| Compound | Space group | Functional | Result |
|---|---|---|---|
| BaNi₂In intermetallic | R-3m | r2SCAN | Drude plasma frequency 3.80 eV; square root of the mean-square Fermi velocity 4.47 ×10⁵ m/s; ρλ 16.7 ×10⁻¹⁶ Ω m²; lowest plasma frequency ω_p 1.70 eV; maximum Drude plasma frequency 4.49 eV; resistivity × MFP along the best axis 12.3 ×10⁻¹⁶ Ω m² |
| bismuth magnesium selenide (Bi₂MgSe₄) | Fd-3m | r2SCAN+rVV10 | C11 67.8 GPa; C12 47.0 GPa; C44 19.8 GPa |